Computed values

Task: estimate the PBEsol with spin-orbit coupling, self-consistent result for fct PtFe.
Answer: magnetic anisotropy constant K (PBEsol, self-consistent) 14.4 MJ/m³ and magnetic anisotropy energy per magnetic site calculated self-consistently with PBEsol 2.501 meV